Y3S4 (space group Cmmm, #65) was studied in DFT-r2SCAN, where its shortest Y–S bond length equals 2.73 Å.

Rh2NiV (space group P4/mmm, #123) was studied in DFT-r2SCAN, where its shortest Ni–Rh bond length equals 2.59 Å and its shortest V–Rh bond length equals 2.59 Å.

Within DFT-r2SCAN, AuYLa2 (space group Imm2, #44) is found to have a shortest Y–Au bond length of 2.93 Å and a shortest La–Au bond length of 3.21 Å.

RbK2DyV2O8 (space group P-3m1) was studied in DFT-r2SCAN, where its shortest V–O bond length equals 1.65 Å, its shortest Dy–O bond length equals 2.24 Å, its shortest K–O bond length equals 2.59 Å and its shortest Rb–O bond length equals 3.07 Å.

C11H12ClNO3 (space group P-1, #2) was studied in r²SCAN+rVV10, where its shortest C–H bond length equals 1.08 Å, its shortest O–N bond length equals 1.23 Å, its shortest C–C distance equals 1.38 Å, its shortest C–O bond length equals 1.42 Å and its shortest C–Cl bond length equals 1.82 Å.

Zr4InAlC2 (space group P-6m2) was studied in DFT-r2SCAN, where its shortest Zr–C bond length equals 2.29 Å, its shortest Zr–Al bond length equals 3.06 Å and its shortest Zr–In bond length equals 3.18 Å.

Within r²SCAN+U, FeRb2Cl2F2 (space group C2/m, #12) is found to have a shortest Fe–F bond length of 1.91 Å, a shortest Fe–Cl bond length of 2.66 Å and a shortest Rb–F bond length of 2.70 Å.

Within DFT-r2SCAN, Hf6Ni2S (space group C2/m) is found to have a shortest Hf–S bond length of 2.50 Å and a shortest Hf–Ni bond length of 2.56 Å.